Calculated properties

r2SCAN meta-GGA predicts that WNi2Ir (space group I-4m2) has a calculated band-gap energy (incl. SOC) of 0.00 eV. r2SCAN meta-GGA gives cubic ZnCr₄Se₈ (space group F4̄3m) a number of 3d electrons per zinc atom in filled states of 10, a barycentre of the filled part of the Zn 3d band referenced to the Fermi energy of -7.03 eV, a number of 3d electrons per chromium atom in filled states of 4.8, a barycentre of the filled part of the Cr 3d band referenced to the Fermi energy of -2.19 eV, a number of 4p electrons per selenium atom in filled states of 4.6 and a barycentre of the filled part of the Se 4p band referenced to the Fermi energy of -2.83 eV. r2SCAN meta-GGA predicts that monoclinic LiSrNpO₅ (space group C2/c) has a magnitude of C_Q(Sr) of 94.7 MHz, a highest ν_NQR(Sr) of 15.6 MHz, an electric field gradient (EFG) V_zz at neptunium nuclei of -55.2 ×10²¹ V/m² and an electric field gradient asymmetry η at the neptunium nucleus of 0.46. r2SCAN meta-GGA gives tetragonal Sr₈Pd₅Au (space group I4̄) an avg. Bader vol. (Sr) of 21.4 Å³, an avg. Bader vol. (Pd) of 40.9 Å³ and an avg. Bader vol. (Au) of 42.0 Å³.